With harmonic transition-state theory on RPBE//rev-vdW-DF2, we obtain for the reaction AlH2(iPr-amd)* → AlH2* + iPr-amd* on Al/Cu-terminated η2-CuAl(001) (axes b < c < a) (iPr-amd: N,N'-diisopropylacetamidinate) (remark: the barrier may be too low, as DFT didn't follow the whole path) a decadic logarithm of the forward rate coefficient in s⁻¹ at 200 °C of 2.7, a decadic logarithm of the forward rate coefficient in s⁻¹ at 300 °C of 4.5, a decadic logarithm of the forward rate coefficient in s⁻¹ at 400 °C of 5.7, a 300 °C reverse rate constant per site at unit coverages, log10(k/s⁻¹) of 3.5 and a log10 of the reactive sticking probability at 300 °C of -11.6.
Calculations on the reaction Ru(C2H5)Cp(CO)2* → Ru(CH3CH)Cp(CO)2* + H* on Ru(10-15) precovered with 8.9 O per nm² (supercell area of 1.69 nm²) with harmonic transition-state theory on r2SCAN+rVV10//rev-vdW-DF2 (remark: the same calculation in rev-vdW-DF2 missed its lab check on clean surfaces' barriers; the layer rearranges into a higher form than its reference, and a lower one may exist; the layer has a lower arrangement that the search missed; the search may have missed a lower arrangement of the layer; may be too fast, as any rise to the separated fragments isn't counted) yield a decadic logarithm of the forward rate coefficient in s⁻¹ at 200 °C of 3.9, a decadic logarithm of the forward rate coefficient in s⁻¹ at 300 °C of 5.5 and a decadic logarithm of the forward rate coefficient in s⁻¹ at 400 °C of 6.6.
With harmonic transition-state theory on optB88-vdW//rev-vdW-DF2, we obtain for the reaction Si3H8* → SiH3SiH2SiH2* + H* on Si-terminated tetragonal MoSi2(112) precovered with 3.6 (Cp) per nm² (1.65 nm² cell) (remark: the same calculation in rev-vdW-DF2 missed its lab check on clean surfaces' barriers; the layer rearranges into a higher form than its reference, and a lower one may exist; the search may have missed a lower arrangement of the layer) a decadic logarithm of the forward rate coefficient in s⁻¹ at 200 °C of 0.3, a decadic logarithm of the forward rate coefficient in s⁻¹ at 300 °C of 2.3, a decadic logarithm of the forward rate coefficient in s⁻¹ at 400 °C of 3.7, a 300 °C reverse rate constant per site at unit coverages, log10(k/s⁻¹) of 3.4 and a log10 of the reactive sticking probability at 300 °C, assuming no blocking by the layer of -10.0.
Calculations on the reaction Ti(N(CH3)2)3(Cp)* → Ti(N(CH3)2)2(Cp)* + N(CH3)2* on Si-terminated C54-TiSi2(111) precovered with 3.3 N(CH3)2 per nm² (supercell area of 1.82 nm²) with harmonic transition-state theory on RPBE//rev-vdW-DF2 (remark: may be too fast, as any rise to the separated fragments isn't counted; the reactant is unbound in this method, so this means little) yield a decadic logarithm of the forward rate coefficient in s⁻¹ at 200 °C of -15.7, a decadic logarithm of the forward rate coefficient in s⁻¹ at 300 °C of -11.1 and a decadic logarithm of the forward rate coefficient in s⁻¹ at 400 °C of -7.8.
Calculations on the reaction SiCl3CH2CHCH2* → CH2CHCH2* + SiCl3* on Ni/Si-terminated NiSi(010) (axes b < a < c) with harmonic transition-state theory on optB88-vdW//rev-vdW-DF2 (remark: the same calculation in rev-vdW-DF2 missed its lab check on barriers; DFT didn't follow the whole path) yield a decadic logarithm of the forward rate coefficient in s⁻¹ at 200 °C of 1.7, a decadic logarithm of the forward rate coefficient in s⁻¹ at 300 °C of 3.5, a decadic logarithm of the forward rate coefficient in s⁻¹ at 400 °C of 4.8, a 300 °C reverse rate constant per site at unit coverages, log10(k/s⁻¹) of 1.7 and a log10 of the reactive sticking probability at 300 °C of 0.0.
With harmonic transition-state theory on RPBE//rev-vdW-DF2, we obtain for the reaction CHCHCHCHCH* + O* → CHCHCCHCH* + OH* on Rh(100) a log10(k_f/s⁻¹) at 200 °C, per site at unit coverages of 0.3, a log10(k_f/s⁻¹) at 300 °C, per site at unit coverages of 2.6, a log10(k_f/s⁻¹) at 400 °C, per site at unit coverages of 4.2 and a 300 °C reverse rate constant per site at unit coverages, log10(k/s⁻¹) of -1.9.
Calculations on the reaction MoCl4* + Si* → MoCl3* + SiCl* on Mo(321) precovered with 5.4 Si per nm² (supercell area of 1.11 nm²) with harmonic transition-state theory on RPBE//rev-vdW-DF2 (remark: it may split as it lands; may be too fast, as any rise to the separated fragments isn't counted) yield a log10(k_f/s⁻¹) at 200 °C, per site at unit coverages of 10.6, a log10(k_f/s⁻¹) at 300 °C, per site at unit coverages of 10.9 and a log10(k_f/s⁻¹) at 400 °C, per site at unit coverages of 11.2.
With harmonic transition-state theory on rev-vdW-DF2, we obtain for the reaction AlH3(N(CH3)3)* → AlH2(N(CH3)3)* + H* on Al/Rh-terminated RhAl(110) precovered with 3.0 PF3 per nm² (supercell area of 1.01 nm²) (remark: this method missed its lab check on clean surfaces' barriers; may be too fast, as any rise to the separated fragments isn't counted) a decadic logarithm of the forward rate coefficient in s⁻¹ at 200 °C of 12.8, a decadic logarithm of the forward rate coefficient in s⁻¹ at 300 °C of 12.9, a decadic logarithm of the forward rate coefficient in s⁻¹ at 400 °C of 12.9 and a log10 of the reactive sticking probability at 300 °C, assuming no blocking by the layer of 0.0.
With harmonic transition-state theory on RPBE//rev-vdW-DF2, we obtain for the reaction SiH3CH3* → CH3* + SiH3* on Si-terminated Mo3Si(110) precovered with 8.9 Cl per nm² (1.35 nm² cell) (remark: the layer rearranges into a higher form than its reference, and a lower one may exist) a decadic logarithm of the forward rate coefficient in s⁻¹ at 200 °C of -37.4, a decadic logarithm of the forward rate coefficient in s⁻¹ at 300 °C of -29.3, a decadic logarithm of the forward rate coefficient in s⁻¹ at 400 °C of -23.6, a 300 °C reverse rate constant per site at unit coverages, log10(k/s⁻¹) of 0.7 and a log10 of the reactive sticking probability at 300 °C, assuming no blocking by the layer of -44.8.
Calculations on the reaction NiCp2* → Ni(cyclo[CCHCHCHCH])(Cp)* + H* on Al-terminated Ni2Al3(10-11) with harmonic transition-state theory on r2SCAN+rVV10//rev-vdW-DF2 (remark: the same calculation in rev-vdW-DF2 missed its lab check on barriers) yield a decadic logarithm of the forward rate coefficient in s⁻¹ at 200 °C of -0.3, a decadic logarithm of the forward rate coefficient in s⁻¹ at 300 °C of 2.0, a decadic logarithm of the forward rate coefficient in s⁻¹ at 400 °C of 3.7, a 300 °C reverse rate constant per site at unit coverages, log10(k/s⁻¹) of -20.9 and a log10 of the reactive sticking probability at 300 °C of -2.5.
Calculations on the decomposition of chemisorbed or physisorbed C2H4 to surface-bound CH2CH and H on Al/Ru-terminated RuAl(110) with harmonic transition-state theory on rev-vdW-DF2 (remark: this method missed its lab check on barriers) yield a decadic logarithm of the forward rate coefficient in s⁻¹ at 200 °C of 11.3, a decadic logarithm of the forward rate coefficient in s⁻¹ at 300 °C of 11.6, a decadic logarithm of the forward rate coefficient in s⁻¹ at 400 °C of 11.8, a 300 °C reverse rate constant per site at unit coverages, log10(k/s⁻¹) of 9.1 and a log10 of the reactive sticking probability at 300 °C of 0.0.
With harmonic transition-state theory on RPBE//rev-vdW-DF2, we obtain for the dissociation step CH(a) → C(a) + H(a) on Ir(111) with a pre-existing adlayer of 3.9 N atoms per nm² (supercell area of 1.03 nm²) a decadic logarithm of the forward rate coefficient in s⁻¹ at 200 °C of 0.3, a decadic logarithm of the forward rate coefficient in s⁻¹ at 300 °C of 2.5, a decadic logarithm of the forward rate coefficient in s⁻¹ at 400 °C of 4.2 and a 300 °C reverse rate constant per site at unit coverages, log10(k/s⁻¹) of 8.7.
With harmonic transition-state theory on rev-vdW-DF2, we obtain for the reaction CH2C(O)CHCHCHC* → CH2C(O)CCHCHC* + H* on Pt(111) (remark: this method missed its lab check on barriers) a decadic logarithm of the forward rate coefficient in s⁻¹ at 200 °C of 7.4, a decadic logarithm of the forward rate coefficient in s⁻¹ at 300 °C of 8.6, a decadic logarithm of the forward rate coefficient in s⁻¹ at 400 °C of 9.4 and a 300 °C reverse rate constant per site at unit coverages, log10(k/s⁻¹) of 7.8.
With harmonic transition-state theory on RPBE//rev-vdW-DF2, we obtain for the surface step SiH4* + Cl* → SiH3* + HCl* on the Si-terminated CoSi2(111) surface carrying 9.9 preadsorbed Cl per nm² (supercell area of 1.12 nm²) (remark: the surface itself rearranges; the layer rearranges into a lower form than its reference; the layer has a lower arrangement that the search missed; the barrier may be too high, as the path starts above the reactants' lowest state; the layer rearranges into a higher form than its reference, and a lower one may exist; may include a further rebuilding of the surface) a log10(k_f/s⁻¹) at 200 °C, per site at unit coverages of -24.7, a log10(k_f/s⁻¹) at 300 °C, per site at unit coverages of -18.6 and a log10(k_f/s⁻¹) at 400 °C, per site at unit coverages of -14.3.
With harmonic transition-state theory on r2SCAN+rVV10//rev-vdW-DF2, we obtain for the surface reaction SiHCl3* → SiHCl2* + Cl* over CoSi(100) (Co/Si termination) at an iPr-dad coverage of 0.6 per nm² (1.56 nm² cell, iPr-dad: 1,4-diisopropyl-1,4-diazabutadiene) (remark: the same calculation in rev-vdW-DF2 missed its lab check on clean surfaces' barriers; the energy of spin polarization is rev-vdW-DF2's; the slab's lower magnetic state isn't used) a decadic logarithm of the forward rate coefficient in s⁻¹ at 200 °C of 7.6, a decadic logarithm of the forward rate coefficient in s⁻¹ at 300 °C of 8.5, a decadic logarithm of the forward rate coefficient in s⁻¹ at 400 °C of 9.2, a 300 °C reverse rate constant per site at unit coverages, log10(k/s⁻¹) of 4.2 and a log10 of the reactive sticking probability at 300 °C, assuming no blocking by the layer of 0.0.
Calculations on cyclo[C(CH3)(SiI2)CHCHCHCH](ads) → MeCp(ads) + SiI2(ads) on ScSi(010), Sc/Si-terminated, axes c < a < b with harmonic transition-state theory on rev-vdW-DF2 (remark: this method missed its lab check on barriers; a pose with a barely broken bond is lower; the path may rise further; only an estimate, as no saddle converged; a reactant or product has no intact minimum; further bonds break past the saddle) yield a decadic logarithm of the forward rate coefficient in s⁻¹ at 200 °C of 8.4, a decadic logarithm of the forward rate coefficient in s⁻¹ at 300 °C of 8.9 and a decadic logarithm of the forward rate coefficient in s⁻¹ at 400 °C of 9.3.
Calculations on dissociation of adsorbed Al(CH3)2BrCl into Al(CH3)2Br* and Cl* on Al-terminated ZrAl3(110) (D0₂₃ structure) with harmonic transition-state theory on rev-vdW-DF2 (remark: this method missed its lab check on barriers) yield a decadic logarithm of the forward rate coefficient in s⁻¹ at 200 °C of 7.5, a decadic logarithm of the forward rate coefficient in s⁻¹ at 300 °C of 8.4, a decadic logarithm of the forward rate coefficient in s⁻¹ at 400 °C of 9.0 and a 300 °C reverse rate constant per site at unit coverages, log10(k/s⁻¹) of 5.1.
With harmonic transition-state theory on rev-vdW-DF2, we obtain for the conversion of cyclo[CH(SiCl3)CHCHCHCH]* to cyclo[CH(SiCl2)CHCHCHCH]* plus Cl* on the (210)-oriented, Si-terminated HfSi slab (axes b < c < a) (remark: this method missed its lab check on barriers) a decadic logarithm of the forward rate coefficient in s⁻¹ at 200 °C of 8.4, a decadic logarithm of the forward rate coefficient in s⁻¹ at 300 °C of 8.9, a decadic logarithm of the forward rate coefficient in s⁻¹ at 400 °C of 9.3, a 300 °C reverse rate constant per site at unit coverages, log10(k/s⁻¹) of -9.4 and a log10 of the reactive sticking probability at 300 °C of 0.0.
With harmonic transition-state theory on rev-vdW-DF2, we obtain for the reaction HCHO* → HCO* + H* on Si-terminated ZrSi2(021) (axes c < a < b) (remark: this method missed its lab check on barriers) a decadic logarithm of the forward rate coefficient in s⁻¹ at 200 °C of 2.3, a decadic logarithm of the forward rate coefficient in s⁻¹ at 300 °C of 4.2, a decadic logarithm of the forward rate coefficient in s⁻¹ at 400 °C of 5.5, a 300 °C reverse rate constant per site at unit coverages, log10(k/s⁻¹) of 4.4 and a log10 of the reactive sticking probability at 300 °C of 0.0.
Calculations on the reaction Ti(N(CH3)2)2(NH3)(Cp)* → Ti(HN(CH3)2)(N(CH3)2)(NH2)(Cp)* on N/Ti-terminated TiN(100) with harmonic transition-state theory on optB88-vdW//rev-vdW-DF2 (remark: the same calculation in rev-vdW-DF2 missed its lab check on barriers; only an estimate, as no saddle converged; further bonds break past the saddle) yield a decadic logarithm of the forward rate coefficient in s⁻¹ at 200 °C of 0.7, a decadic logarithm of the forward rate coefficient in s⁻¹ at 300 °C of 2.8, a decadic logarithm of the forward rate coefficient in s⁻¹ at 400 °C of 4.2 and a log10 of the reverse rate constant in s⁻¹ at 300 °C of 2.1.
With harmonic transition-state theory on RPBE//rev-vdW-DF2, we obtain for SiH3Cl* → SiH3* + Cl* over Si-terminated NbSi2(10-12) in the presence of 7.8 CH3O per nm² (supercell area of 1.53 nm²) (remark: the surface itself rearranges; an adsorbed state may be short-lived; it may split as it lands; the saddle has no imaginary mode on a rigid slab; the layer rearranges into a higher form than its reference, and a lower one may exist; the barrier may be too low, as DFT didn't follow the whole path; the reactant is unbound in this method, so this means little) a decadic logarithm of the forward rate coefficient in s⁻¹ at 200 °C of -21.1, a decadic logarithm of the forward rate coefficient in s⁻¹ at 300 °C of -15.7 and a decadic logarithm of the forward rate coefficient in s⁻¹ at 400 °C of -11.9.
With harmonic transition-state theory on RPBE//rev-vdW-DF2, we obtain for the reaction CHC* → CH* + C* on Al-terminated NiAl(100) a decadic logarithm of the forward rate coefficient in s⁻¹ at 200 °C of -2.5, a decadic logarithm of the forward rate coefficient in s⁻¹ at 300 °C of 0.2, a decadic logarithm of the forward rate coefficient in s⁻¹ at 400 °C of 2.1 and a 300 °C reverse rate constant per site at unit coverages, log10(k/s⁻¹) of -7.4.
Calculations on AlH(CH3)I* dissociating to Al(CH3)I* + H* on Al/Cu-terminated θ-CuAl2(101) with harmonic transition-state theory on RPBE//rev-vdW-DF2 yield a decadic logarithm of the forward rate coefficient in s⁻¹ at 200 °C of 11.4, a decadic logarithm of the forward rate coefficient in s⁻¹ at 300 °C of 11.8, a decadic logarithm of the forward rate coefficient in s⁻¹ at 400 °C of 12.0, a 300 °C reverse rate constant per site at unit coverages, log10(k/s⁻¹) of 9.9 and a log10 of the reactive sticking probability at 300 °C of 0.0.
Calculations on the reaction Ti(CH3)Cl3* + SiCl3* → Ti(CH3)Cl2* + SiCl4* on the Si/Ti-terminated Ti5Si3(0001) surface with harmonic transition-state theory on rev-vdW-DF2 (remark: this method missed its lab check on barriers; the program warned about an electronic state; the path may rise further; only an estimate, as no saddle converged) yield a log10(k_f/s⁻¹) at 200 °C, per site at unit coverages of -23.8, a log10(k_f/s⁻¹) at 300 °C, per site at unit coverages of -17.0, a log10(k_f/s⁻¹) at 400 °C, per site at unit coverages of -12.2 and a 300 °C reverse rate constant per site at unit coverages, log10(k/s⁻¹) of -13.3.